Simulation summary

r2SCAN gives Rb3KS2 in P-4m2 an average volume per atom of 37.8 Å³/atom.

LDA gives CdZn5S4Se2 in P3m1 a formation energy per atom of -0.80 eV atom⁻¹.

LDA gives Li2Ga2Se3Te in C2 an electron effective mass m* of 0.22 m0.

r2SCAN predicts that Zr3MoCu2 in P4/mmm has a density of electronic states g(E) within roughly 0.2 eV on either side of the Fermi level of 1.041 states/eV per atom, a Drude ħω_p (rms average over x, y and z) of 4.040 eV, an in-plane Drude plasma frequency of 4.202 eV, a free-carrier plasma energy in the c direction of 3.693 eV, a (ρλ)_avg over directions of 11.28 10⁻¹⁶ Ω m² and an in-plane ρ0 × λ (⊥ c) of 10.24 10⁻¹⁶ Ω m².

HSE06 predicts that Cs4Na4PoTe3 in I4mm has a highest zone-center phonon frequency of the computed cell of 174.2 1/cm and an enthalpy of mixing ΔH_mix from the P4/nmm end members CsNaPo and CsNaTe of 1.101 meV/atom.

PBEsol predicts that CaSc3N in Pm-3m has a Poisson's ratio (Hill) of 0.319, a longitudinal sound velocity vl (polycrystalline) of 5.987 km s⁻¹, a S-wave velocity of the polycrystalline material of 3.090 km s⁻¹ and a θD from the mean sound velocity of 381.5 K.

PBEsol predicts that Ti3Ta2NbCu3Ru3 in Cmm2 has a formation energy per atom of -0.25 eV atom⁻¹.

PBEsol gives SrAu2AgAl2 in P-3m1 a formation energy per atom of -0.54 eV atom⁻¹.

MACE-MPA-0 (machine-learned potential) predicts that TiAu4 in I4/m (-1.5% uniaxial strain parallel to [100]) has an E_strained − E_unstrained of 0.972 meV/atom and a longitudinal stress in uniaxial tension (+) or compression (−) of -1.180 GPa.

HSE06 gives TiAg3S4 in P-43m (remark: doubtful: it includes the strain energy of another functional's geometry) a formation energy per atom of -0.55 eV atom⁻¹.

HSE12 gives BaCaSn in P4/nmm an average volume per atom of 39.1 Å³/atom.

r2SCAN gives SrSc2Te4 in P2/m an average volume per atom of 33.9 Å³/atom.

LAK predicts that ZrRuNiSi2 in I-4m2 has a density of electronic states g(E) within roughly 0.2 eV on either side of the Fermi level of 0.434 states/eV per atom.

PBEsol gives BeZn5S4Te2 in Cm a softest optical mode frequency at q = 0 (negative if unstable) of 37.11 1/cm.

PBEsol+SOC gives A15 V3Au in Pm-3n (+2.4% biaxial strain in the (001) plane) (remark: doubtful: the average over energy may be far from the value at the Fermi level itself, and can even change the other way) a density of electronic states g(E) within roughly 0.2 eV on either side of the Fermi level of 1.824 states/eV per atom.

r2SCAN gives Ga2AlP2As in P-3m1 (lattice fixed to that of In2AlP2As) a density of electronic states g(E) within roughly 0.2 eV on either side of the Fermi level of 0.448 states/eV per atom.

PBEsol gives MoWSe2Te2 in P-6m2 an electron effective mass m* of 0.45 m0.

r2SCAN+D3(BJ) gives Ta2Se in P4/nmm (+0.8% uniaxial strain parallel to [100]) (remark: without LO-TO splitting) a maximum zone-center phonon frequency (no LO-TO splitting) of 220 1/cm.

r2SCAN+D3(BJ) gives Nb8TeS3 in I4mm a formation energy per atom of -0.70 eV atom⁻¹.

BEEF-vdW gives TiRhCuPb in F-43m (remark: doubtful: the cell is unstable against strain in DFT) an elastic modulus C11 of 113.3 GPa, an elastic modulus C12 of 130.4 GPa and an elastic modulus C44 of 29.16 GPa.

SevenNet-0 (machine-learned potential) gives Ca2AgCuAs2 in P-6m2 (remark: without LO-TO splitting) a maximum zone-center phonon frequency (no LO-TO splitting) of 205 1/cm.

PBEsol predicts that SrPdAg4 in P-6m2 has a B0 of 88 GPa.

HISS predicts that WTi3C4 in Pmm2 has an average volume per atom of 10.5 Å³/atom.

AM05 gives Cd6SSeTe4 in P3m1 a theoretical smallest direct gap of 0.244 eV.